DFT results

1. orthorhombic AlGa$_2$N$_3$ (#44): r²SCAN (remark: doubtful: it includes the strain energy of another functional's geometry) E − E(Cc ordering) 0.381 meV/atom